At the r²SCAN level, Ga2Ni2ScLa (10-10) in P-3m1, No. 164 (slab thickness = 11.0 Å) shows a work function φ of 4.35 eV.
According to r²SCAN, KLaSn2O6 in I-42m has a unit cell dimension a of 5.672 Å, a c of 8.260 Å, a volumetric mass density of 6.393 g/cm^3, an average distance from each atom to its closest neighbor of 2.167 Å and an average distance d_avg from Sn to the 6 nearest atoms of 2.061 Å.
At the LDA level, a neutral Vac_Ag center (site 2 of 2) in Ag4LaMg5 in P4/mmm, No. 123 (relative to the pure elements, supercell of 40 atoms) (remark: doubtful: it includes the strain energy of another functional's geometry) shows a formation enthalpy of 0.91 eV.
According to r2SCAN+D3(BJ), ReWTaS6 in Cm, No. 8 has an average electron effective mass of 0.90 m₀.